Ge2SiN4 [Pm], +2% uniaxial strain along [010], other dimensions held; DFT-HSE06; calculated band gap 4.4 eV
Al1 C1 Mn2 Sc1 [#123], ferromagnetic; DFT-PBEsol; density of states within about 0.4 eV of the Fermi level 0.741 states/eV per atom; spin polarisation near the Fermi level -13.19 %; shear modulus (Hill average) 87.27 GPa; Young's modulus (Hill average) 222.3 GPa; elastic constant C11 330.7 GPa; elastic constant C12 172.3 GPa